DFT (r2SCAN) gives an O vacancy with added N near the interface of amorphous HfO2 on amorphous SiO2 (1.2 Å into the amorphous HfO2 from interface 1) (remark: one site in one model; not checked against measurements) an energy required to remove the N atom to a free neutral atom at fixed defect charge 0 of 6.06 eV and an E$_{b}$(N) at E$_{F}$ = E$_{C}$ of a-HfO$_{2}$ (vs. free N atom, E$_{b}$ > 0 means bound) of 9.29 eV. hybrid DFT (HSE06) gives a missing O atom with added N near the SiO$_{2}$/Si(001) interface (model 3) (depth in a-SiO$_{2}$ = 5.6 Å, relative to interface 1) (remark: one site in one model; not checked against measurements) an energy required to remove the N atom to a free neutral atom at fixed defect charge 0 of 5.53 eV, a binding energy relative to an isolated N atom with the Fermi level at the Si valence band maximum (positive = bound) of 5.73 eV, a BE relative to gas-phase atomic N (E$_{F}$ = (E$_{C}$ + E$_{V}$)/2 of Si, positive = favorable binding) of 6.29 eV and a binding energy E$_{b}$ with respect to a free N atom (E$_{F}$ at the Si CBM, E$_{b}$ > 0 if bound) of 6.85 eV. hybrid DFT (HSE06) predicts that N-decorated O vacancy near the interface of amorphous SiO$_{2}$ on amorphous InGaZnO$_{4}$ (interface model 2) (depth in a-InGaZnO$_{4}$ = 2.3 Å, relative to interface 1) (remark: one site in one model; the defect moves or rebonds away from this site; an unsure charge correction; a lower structure may be missing; not checked against measurements) has a dissociation energy for release of a free N atom, E$_{F}$ = E$_{VBM}$ of a-InGaZnO$_{4}$ of 7.21 eV and a N binding energy with E$_{F}$ at midgap of a-InGaZnO$_{4}$ (free-atom reference, positive = bound) of 3.28 eV.